Simulation summary

LiTl (Fd-3m) / DFT (PBEsol) / crystallographic density Dx: 8.278 g/cm3 / mean NN distance: 3.020 Å / length of lattice vector a: 6.973 Å / average of the 8 shortest interatomic distances from the Tl site: 3.020 Å
BaC2Cl2N2S2Sn (No. 6) / DFT (PBEsol) / crystallographic density Dx: 3.452 g/cm3 / mean NN distance: 1.900 Å / length of lattice vector a: 5.779 Å / cell parameter along the b axis: 4.342 Å / cell length c: 8.634 Å / lattice angle β of the conventional cell: 100.3 deg
FeO6Pb2Ta (No. 51) / DFT (PBEsol) (remark: not the ground state) / crystallographic density Dx: 9.825 g/cm3 / mean NN distance: 2.101 Å / length of lattice vector a: 7.863 Å / cell parameter along the b axis: 5.645 Å / cell length c: 5.690 Å
BBe2F2KO3 (No. 155), relaxed from the R32 structure / DFT (PBEsol) / crystallographic density Dx: 2.397 g/cm3 / mean NN distance: 1.598 Å / length of lattice vector a: 4.432 Å / cell length c: 18.80 Å / shortest Be–X distance (X any atom): 1.532 Å; vs experiment: density = 2.4 g/cm³ (single crystal), a = 4.427, c = 18.744 Å
RuCo (Pm-3m) / DFT (PBEsol) / crystallographic density Dx: 11.05 g/cm3 / mean NN distance: 2.500 Å / length of lattice vector a: 2.886 Å / shortest Ru–X distance (X any atom): 2.500 Å
NbS3SeSn (No. 156) / PBE+D3(BJ) / crystallographic density Dx: 5.007 g/cm3 / mean NN distance: 2.548 Å / length of lattice vector a: 3.542 Å / cell length c: 11.80 Å / average of the 6 shortest interatomic distances from the Nb site: 2.511 Å
MgO6ReSr2 (No. 225) / DFT (PBE) / crystallographic density Dx: 6.351 g/cm3 / mean NN distance: 2.115 Å / length of lattice vector a: 7.957 Å / average of the 6 shortest interatomic distances from the Re site: 1.924 Å
BInN2 (No. 155) / rev-vdW-DF2 / crystallographic density Dx: 4.958 g/cm3 / mean NN distance: 1.629 Å / length of lattice vector a: 5.126 Å / cell length c: 20.36 Å / average of the 3 shortest interatomic distances from the In site: 2.054 Å